v2-sregTM predicts that hexagonal Hf4C2AsSe (P-6m2, no. 187) (-2.25% equibiaxial strain in (0001), other strain components zero) has an electronic density of states near the Fermi level (within about 0.2 eV) of 0.293 states/eV per atom. DFT (PBEsol) predicts that monoclinic HfAg3F7 (Cm, no. 8) ([100] axis strained uniaxially by -2.4%) has an atomic volume of 14.5 A^3/atom. TASK gives tetragonal Pd2Pt5Cd (I4/mmm, no. 139) an electronic density of states near the Fermi level (within about 0.2 eV) of 1.078 states/eV per atom. DFT (PBEsol) predicts that CrFe2Pt (I-4m2) (remark: doubtful) has a net magnetic moment μ of 0.64 μB/atom.